First-principles data

When Sn3SiO8 (C2) is calculated with MACE-MPA-0 (machine-learned potential), the bulk modulus is 99 GPa.
When Cs4Tl3InI8 (#164) is calculated with HSE06@PBE, the calculated band gap is 3.21 eV.